Simulation summary

- BaLaCoGa₆ (F4̄3m, cubic): r2SCAN highest magnetic moment on any atom 1.50 Bohr magnetons, net magnetization 0.08 T, absolute value of the spin polarization at EF 32 %, energy advantage of parallel spin alignment over the best alternative arrangement 15 meV per magnetic atom
- HfPt₃In₅ (P3m1, trigonal): r2SCAN volume per atom 21.8 Å³/atom
- Fe₅AlB₂ (I4/mcm, tetragonal), (102)-oriented surface: r2SCAN WF 4.53 eV
- SrLa₂GeO₆ (Cmcm, orthorhombic), nonmagnetic calculation: r2SCAN+U E_form -3.02 eV atom⁻¹
- Ag₅Fe₃F₁₄ (R3̄m, rhombohedral): r2SCAN (remark: the magnetic order is undecided) energy advantage of parallel spin alignment over the best alternative arrangement -75 meV per magnetic atom
- As₄Te₄ (P2₁/c, monoclinic), (010)-oriented surface: r2SCAN+rVV10 γ_surf 0.22 J m-2
- Ni₂VO₄ (I4₁/amd, tetragonal), double counting: following, bands: pbesol, kelvin: 600: PBEsol+DMFT at 600 K share of the density of states projected onto magnetic ions at the poorer edge of that gap 0.00 %
- Fe₃Co₂Si₂ (P4̄m2, tetragonal): r2SCAN volume per atom 11.7 Å³/atom